the gas-phase dissociation VO(NH2)2 → V(NH2)2 + O; r2SCAN-D4//ωB97X-D3(BJ) (remark: not checked against measurements); bond dissociation energy (BDE) at 0 K 7.01 eV
the gas-phase dissociation PhCOOH → C7H5O2 (SMILES [O]C(=O)c1ccccc1) + H, parent molecule: benzoic acid; B2GP-PLYP-D3(BJ)//ωB97X-D3(BJ) (remark: not checked against measurements); bond dissociation energy (BDE) at 0 K 4.53 eV
gas-phase dissociation GaMe2(vinyl) → GaMe2 + C2H3; PBE0-D3(BJ)//ωB97X-D3(BJ) (remark: not checked against measurements); bond dissociation energy (BDE) at 0 K 3.49 eV
gas-phase dissociation Sb(iPr)Cl2 → Sb(iPr)Cl + Cl; ωB97M-V//ωB97X-D3(BJ) (remark: not checked against measurements); bond dissociation energy (BDE) at 0 K 3.47 eV
the gas-phase dissociation GeClI2 → GeClI + I; r2SCAN-D4//ωB97X-D3(BJ) (remark: not checked against measurements); bond dissociation energy (BDE) at 0 K 1.13 eV
dissociation of gaseous IO into O and I atoms; PBE0-D3(BJ)//ωB97X-D3(BJ) (remark: not checked against measurements); bond dissociation energy (BDE) at 0 K 2.29 eV
Cl atom loss from gaseous ClCO to form CO; CCSD(T)//ωB97X-D3(BJ) (remark: not checked against measurements); bond dissociation energy (BDE) at 0 K 0.21 eV
gas-phase dissociation CH2NHMe → MeN=CH2 + H, parent molecule: methylaminomethyl radical; B2GP-PLYP-D3(BJ)//ωB97X-D3(BJ) (remark: not checked against measurements); bond dissociation energy (BDE) at 0 K 1.46 eV
gas-phase dissociation SiI(NMe2)3 → Si(NMe2)3 + I; ωB97M-V//ωB97X-D3(BJ) (remark: not checked against measurements); bond dissociation energy (BDE) at 0 K 3.61 eV
gas-phase dissociation c-C3F6 → C3F5 (SMILES F[C]1C(F)(F)C1(F)F) + F, parent molecule: hexafluorocyclopropane; B2GP-PLYP-D3(BJ)//ωB97X-D3(BJ) (remark: not checked against measurements); bond dissociation energy (BDE) at 0 K 4.91 eV
the gas-phase dissociation ZnMe(nPr) → ZnMe + nPr; B2GP-PLYP-D3(BJ)//ωB97X-D3(BJ) (remark: not checked against measurements); bond dissociation energy (BDE) at 0 K 2.85 eV
gas-phase dissociation TiCp(OMe)2 → TiCp(OMe) + OCH3; PBE0-D3(BJ)//ωB97X-D3(BJ) (remark: not checked against measurements); bond dissociation energy (BDE) at 0 K 4.24 eV
dissociation of gaseous RuBr into Ru and Br atoms; CCSD(T)//ωB97X-D3(BJ) (remark: not checked against measurements; an atom's spin-orbit lowering may be too small); bond dissociation energy (BDE) at 0 K 3.18 eV
gas-phase dissociation MoMe(CO) → MoMe + CO; r2SCAN-D4//ωB97X-D3(BJ) (remark: not checked against measurements); bond dissociation energy (BDE) at 0 K 1.11 eV
gas-phase dissociation Ta(NtBu)Cl3 → TaCl3 + NtBu; B2GP-PLYP-D3(BJ)//ωB97X-D3(BJ) (remark: not checked against measurements; a ground state's spin is unsure); bond dissociation energy (BDE) at 0 K 6.64 eV
dissociation of gaseous AsS into As and S atoms; ωB97M-V//ωB97X-D3(BJ) (remark: not checked against measurements); bond dissociation energy (BDE) at 0 K 3.98 eV
H atom loss from gaseous NH2 to form NH; PBE0-D3(BJ)//ωB97X-D3(BJ) (remark: not checked against measurements); bond dissociation energy (BDE) at 0 K 3.91 eV
gas-phase dissociation ZnH(NHtBu) → Zn(NHtBu) + H; B2GP-PLYP-D3(BJ)//ωB97X-D3(BJ) (remark: not checked against measurements); bond dissociation energy (BDE) at 0 K 3.40 eV
the gas-phase dissociation Ni(CO)3(PMe3) → Ni(CO)2(PMe3) + CO; B2GP-PLYP-D3(BJ)//ωB97X-D3(BJ) (remark: not checked against measurements); bond dissociation energy (BDE) at 0 K 1.83 eV
the gas-phase dissociation SiCl4(PMe3) → SiCl3(PMe3) + Cl; PBE0-D3(BJ)//ωB97X-D3(BJ) (remark: not checked against measurements); bond dissociation energy (BDE) at 0 K 4.08 eV
gas-phase dissociation CoCl(tmeda) → CoCl + tmeda, tmeda: tetramethylethylenediamine; r2SCAN-D4//ωB97X-D3(BJ) (remark: not checked against measurements; the double hybrid and the other functionals disagree); bond dissociation energy (BDE) at 0 K 2.34 eV
H atom loss from gaseous SiH2 to form SiH; r2SCAN-D4//ωB97X-D3(BJ) (remark: not checked against measurements); bond dissociation energy (BDE) at 0 K 3.11 eV
H atom loss from gaseous NiHF to form NiF; r2SCAN-D4//ωB97X-D3(BJ) (remark: not checked against measurements; an electronic state is unsure); bond dissociation energy (BDE) at 0 K 2.97 eV
gas-phase dissociation GeMe3F → GeMe2F + CH3; B2GP-PLYP-D3(BJ)//ωB97X-D3(BJ) (remark: not checked against measurements); bond dissociation energy (BDE) at 0 K 3.43 eV